Calculated properties

DFT-HSE06 gives an O vacancy with added 2 H near the interface of amorphous ZrO2 on amorphous Al2O3 (0.1 Å into the amorphous Al2O3 from interface 1) (remark: one site in one model; the passivant doesn't stay bonded at the defect; the defect moves or rebonds away from this site; its depth differs with its charge; this method missed its lab check) a Fermi-contact term A_iso for Zr-91, atom of highest spin density, q = +3 of -51.1 MHz.